Calculated properties

We ran r2SCAN on RuBe2 (P63/mmc) and found that its DOS at EF is 0.61 per eV per atom.
We ran r2SCAN on Ti₃Ni₂Rh (P4/mmm) and found that its dip position in the reflection spectrum is 600 nm and its minimum reflectance of the dip is 36 %.
We ran r2SCAN on SrMgPd (Pnma) and found that its magnitude of the Mg quadrupole coupling constant is 0.370 MHz, its max. NQR freq. (Mg) is 0.109 MHz, its principal EFG component Vzz at the Pd site is -5.42 ×10²¹ V/m², its Pd quadrupolar asymmetry parameter ηQ is 0.58, its magnitude of the Pd quadrupole coupling constant is 86.6 MHz and its max. NQR freq. (Pd) is 24.5 MHz.
When (S₈)₃(AsI₃) (R3m) is calculated with r²SCAN+rVV10, the conduction-band density-of-states effective mass is 3.5 m0, the effective density of states for electrons at T = 300 K is 1.7e+20 per cm³, the energy separation between the two lowest conduction bands is 0.32 eV, the valence-band hole effective mass is 2.9 m0, the valence-band density-of-states effective mass is 6.5 m0 and the NV (300 K) is 4.2e+20 per cm³.
We ran r2SCAN on Ti₂VRu (P4/mmm) and found that its atomic volume is 15 Å³/atom.
We ran r2SCAN on Y₅AlSi₅ (Cmcm) and found that its DOS at EF is 0.48 per eV per atom.
We ran r²SCAN+rVV10 on AgNb₄S₈ (R3m) and found that its magnetic moment is 0.1 μ_B/atom.
When CaTi2O5 (Cmcm) is calculated with r2SCAN (remark: elastically unstable), the stiffness coefficient c11 is 159 GPa, the stiffness coefficient c12 is 48.4 GPa, the stiffness coefficient c13 is 86.0 GPa, the stiffness coefficient c22 is 119 GPa, the stiffness coefficient c23 is 56.2 GPa and the stiffness coefficient c33 is 169 GPa.
When Y8SnGe3Te4 (R-3m) is calculated with HSE06, the theoretical bandgap energy is 0.0 eV.
We ran r²SCAN+rVV10 on C₆H₄Cl₂CoN₂ (Pnma) and found that its Co atomic magnetic moment μ(Co) is 2.51 Bohr magnetons.
When Cu₂AuCl₆ (C2/c) is calculated with r²SCAN+U+rVV10, the Cu 3d electron count per atom (filled states) is 9.6, the Cu 3d-band center vs. EF (occupied states) is -2.88 eV, the Au 5d electron count per atom (filled states) is 9.1, the Au 5d-band center vs. EF (occupied states) is -4.68 eV, the Cl 3p electron count per atom (filled states) is 5.4 and the Cl 3p-band center vs. EF (occupied states) is -3.16 eV.
We ran r²SCAN+U on Na₂CoAuO₄ (Amm2) and found that its shortest Co–O distance is 1.83 Å, its shortest Au–O distance is 1.99 Å and its shortest Na–O distance is 2.30 Å.